Simulation summary

glassy TiO2, reaction Ti-O + H2S → Ti-SH + H-O of one molecule with one Ti-O bond, single reaction site picked for a low TS: breaking bond 1.88 Å, first shell of attacked Ti 6 O, first shell of leaving O 3 Ti, angles to the bond at leaving atom 94° and 131° by transition-state theory on r2SCAN+rVV10 (remark: not checked against measurements; a learned potential made the glass; other bonds change too; the search is unsure in glasses with a metal; the attacked bond doesn't fully break; includes a lasting rearrangement of the glass; a higher saddle may lie on the way; no tunnelling or back reaction) => log10 of the rate per bond in s⁻¹ (in equilibrium with the gas at 1 bar, 400 °C) -1.2, log10 of the rate per bond in s⁻¹ (in equilibrium with the gas at 1 bar, 900 °C) 1.5
amorphous Si2N2O, reaction Si-N + CH3OH → Si-OCH3 + H-N of one molecule with one Si-N bond, at one 1.74 Å bond picked for a low product, with the attacked Si bonded to 1 O and 3 N, and the leaving N to 3 Si at angles of 115° and 121° to the bond by transition-state theory on r2SCAN+rVV10 (remark: not checked against measurements; a learned potential made the glass; other bonds change too; the attacked bond doesn't fully break; no tunnelling or back reaction) => log10 of the rate per bond in s⁻¹ (in equilibrium with the gas at 1 bar, 400 °C) -8.7, log10 of the rate per bond in s⁻¹ (in equilibrium with the gas at 1 bar, 900 °C) -3.5
glassy InGaZnO4, reaction Ga-O + CH3OH → Ga-OCH3 + H-O of one molecule with one Ga-O bond, d(Ga–O) = 1.86 Å, chosen as typical, attacked GaO_5 site, leaving O coordinated by 2 Ga, 1 In and 1 Zn (91°, 100°, 158° to the bond) by transition-state theory on r2SCAN+rVV10 (remark: not checked against measurements; a learned potential made the glass; other bonds change too; may be several orders of magnitude too high; the search is unsure in glasses with a metal; the attacked bond doesn't fully break; includes a lasting rearrangement of the glass; no tunnelling or back reaction) => log10 of the rate per bond in s⁻¹ (in equilibrium with the gas at 1 bar, 25 °C) -42.1
glassy SrTiO3, reaction Sr-O + H2 → Sr-H + H-O of one molecule with one Sr-O bond, one Sr–O bond (2.54 Å, chosen for a low saddle-point energy), Sr under attack 7-fold coordinated by O, leaving O shared by 1 Ti and 3 Sr at 100°, 104° and 146° to the bond by transition-state theory on r2SCAN+rVV10 (remark: not checked against measurements; a learned potential made the glass; other bonds change too; the search is unsure in glasses with a metal; reducing the cations instead may be far more favourable; the attacked bond doesn't fully break; no tunnelling or back reaction) => log10 of the rate per bond in s⁻¹ (in equilibrium with the gas at 1 bar, 400 °C) 4.4, log10 of the rate per bond in s⁻¹ (in equilibrium with the gas at 1 bar, 900 °C) 5.4
amorphous LaAlO3, reaction Al-O + H2 → Al-H + H-O of one molecule with one Al-O bond, at one 1.81 Å bond picked as typical, with the attacked Al bonded to 5 O, and the leaving O to 2 Al and 1 La at angles of 114° and 125° to the bond by transition-state theory on r2SCAN+rVV10 (remark: not checked against measurements; a learned potential made the glass; other bonds change too; may be several orders of magnitude too high; the search is unsure in glasses with a metal; the attacked bond doesn't fully break; no tunnelling or back reaction) => log10 of the rate per bond in s⁻¹ (in equilibrium with the gas at 1 bar, 25 °C) -36.4